Computed values

[r2SCAN meta-GGA] rock-salt boron nitride: shear modulus μ = 326 GPa, modulus of elasticity = 768 GPa [experiment: BN (cubic, F-43m): shear modulus = 409 GPa (isotropic average); BN (α, P63/mmc): Young's modulus = 84.83 GPa (ceramic, 298 K, hot-pressed, parallel to pressing direction)]
[r2SCAN meta-GGA] triclinic Ba3(PSe4)(PO4) in P-1: shear modulus μ = 15 GPa, modulus of elasticity = 39 GPa
[r2SCAN meta-GGA] tetragonal Sc2FeRh5B2 in P4/mbm: shear modulus μ = 103 GPa, modulus of elasticity = 265 GPa
[r²SCAN+rVV10] triclinic Rb4H4Te2O10·10H2O in P-1: shear modulus μ = 11 GPa, modulus of elasticity = 30 GPa
[r2SCAN meta-GGA] orthorhombic LaAsTe3 in Pna21: shear modulus μ = 14 GPa, modulus of elasticity = 37 GPa
[r²SCAN+rVV10] monoclinic Mg(BF4)F in C2/c: shear modulus μ = 27 GPa, modulus of elasticity = 66 GPa
[r2SCAN meta-GGA] BiNbO4 in Pnna: shear modulus μ = 35 GPa, modulus of elasticity = 92 GPa
[r2SCAN meta-GGA] tetragonal Ti6Ga2C in P4/mmm: shear modulus μ = 81 GPa, modulus of elasticity = 203 GPa